Task: estimate the HSE06 result for fluorine in an interstitial position in beta-Ga2O3 (charge state -1).
Answer: distance from F to O (the 4th to 5th nearest O) 2.42 Å, stretching force constant between F and O (the 4th to 5th nearest O) 4.8 eV/Å², distance from F to O (the 6th nearest O) 2.44 Å and stretching force constant between F and O (the 6th nearest O) 4.8 eV/Å²